Computed values

1. zinc blende AsIn, B_In center, charge-neutral: DFT (r2SCAN) (remark: the host's gap nearly or wholly closes in this functional) stretching force constant between B and As (the 4 nearest As) 3.5 eV/Å²